Computed values

tetragonal Zn₂RhMn [I4/mmm] | DFT-r2SCAN | mean Bader basin volume V_Bader of Mn: 11.4 Å³ | mean Bader basin volume V_Bader of Rh: 18.2 Å³ | mean Bader basin volume V_Bader of Zn: 12.7 Å³
tetragonal ZnCs₃H₅ [I4/mcm] | DFT-r2SCAN | mean Bader basin volume V_Bader of Cs: 38.9 Å³ | mean Bader basin volume V_Bader of Zn: 17.3 Å³ | mean Bader basin volume V_Bader of H: 14.7 Å³
orthorhombic Cs₂Te₂O₅ [Pbca] | DFT-r2SCAN | mean Bader basin volume V_Bader of Cs: 34.2 Å³ | mean Bader basin volume V_Bader of Te: 21.3 Å³ | mean Bader basin volume V_Bader of O: 17.5 Å³
Ta4ZnSi [P4/mcc] | DFT-r2SCAN | mean Bader basin volume V_Bader of Ta: 16.6 Å³ | mean Bader basin volume V_Bader of Zn: 15.0 Å³ | mean Bader basin volume V_Bader of Si: 16.1 Å³
monoclinic HgCu₂GeSe₂S₂ [C2] | DFT-r2SCAN | mean Bader basin volume V_Bader of Cu: 14.6 Å³ | mean Bader basin volume V_Bader of Hg: 24.8 Å³ | mean Bader basin volume V_Bader of Ge: 15.2 Å³ | mean Bader basin volume V_Bader of Se: 27.4 Å³ | mean Bader basin volume V_Bader of S: 24.0 Å³
Ti2Pt9Sb [P4/mmm] | DFT-r2SCAN | mean Bader basin volume V_Bader of Ti: 8.8 Å³ | mean Bader basin volume V_Bader of Pt: 17.1 Å³ | mean Bader basin volume V_Bader of Sb: 15.8 Å³
orthorhombic VMgB₄ [Immm] | DFT-r2SCAN | mean Bader basin volume V_Bader of Mg: 4.5 Å³ | mean Bader basin volume V_Bader of V: 9.1 Å³ | mean Bader basin volume V_Bader of B: 9.5 Å³
hexagonal Ni₃MnHf₂ [P6₃/mmc] | DFT-r2SCAN | mean Bader basin volume V_Bader of Hf: 14.2 Å³ | mean Bader basin volume V_Bader of Mn: 12.9 Å³ | mean Bader basin volume V_Bader of Ni: 14.4 Å³
double perovskite CaSr₂TeO₆ | DFT-r2SCAN | mean Bader basin volume V_Bader of Sr: 16.7 Å³ | mean Bader basin volume V_Bader of Ca: 11.0 Å³ | mean Bader basin volume V_Bader of Te: 8.3 Å³ | mean Bader basin volume V_Bader of O: 14.5 Å³
orthorhombic AuRh₅Mg₆ [Cmmm] | DFT-r2SCAN | mean Bader basin volume V_Bader of Mg: 5.2 Å³ | mean Bader basin volume V_Bader of Rh: 24.7 Å³ | mean Bader basin volume V_Bader of Au: 26.4 Å³
kieserite-type MgSeO4·H2O [C2/c] | DFT-r2SCAN | mean Bader basin volume V_Bader of Mg: 4.7 Å³ | mean Bader basin volume V_Bader of H: 1.7 Å³ | mean Bader basin volume V_Bader of Se: 7.9 Å³ | mean Bader basin volume V_Bader of O: 16.1 Å³
trigonal PtCaTeO₆ [P312] | DFT-r2SCAN | mean Bader basin volume V_Bader of Ca: 12.3 Å³ | mean Bader basin volume V_Bader of Pt: 12.7 Å³ | mean Bader basin volume V_Bader of Te: 8.8 Å³ | mean Bader basin volume V_Bader of O: 14.0 Å³
Ni2Rh2AsP [P4mm] | DFT-r2SCAN | mean Bader basin volume V_Bader of Ni: 9.7 Å³ | mean Bader basin volume V_Bader of Rh: 14.7 Å³ | mean Bader basin volume V_Bader of As: 13.7 Å³ | mean Bader basin volume V_Bader of P: 12.2 Å³
tetragonal AlZnAu₂Ba [I4̄m2] | DFT-r2SCAN | mean Bader basin volume V_Bader of Ba: 26.1 Å³ | mean Bader basin volume V_Bader of Au: 31.3 Å³ | mean Bader basin volume V_Bader of Zn: 15.7 Å³ | mean Bader basin volume V_Bader of Al: 10.9 Å³
tetragonal germanium monoxide [I4/m] | r²SCAN+rVV10 | mean Bader basin volume V_Bader of Ge: 20.1 Å³ | mean Bader basin volume V_Bader of O: 13.7 Å³
hexagonal ordered Mg₂PdIn₀.₅Al₀.₅ [P6̄m2] | DFT-r2SCAN | mean Bader basin volume V_Bader of Mg: 7.2 Å³ | mean Bader basin volume V_Bader of Pd: 39.3 Å³ | mean Bader basin volume V_Bader of In: 26.5 Å³ | mean Bader basin volume V_Bader of Al: 17.8 Å³